Be$_4$CdTe$_5$ (space group #119) by r2SCAN+rVV10 -> B/G 1.75, longitudinal sound velocity 4.33 km/s, sound velocity v$_T$ (shear mode) 2.47 km/s, Debye sound velocity v$_D$ 2.74 km/s, Debye temperature θ$_D$ 281 K, glass limit of κ$_{lat}$ 0.61 W/m·K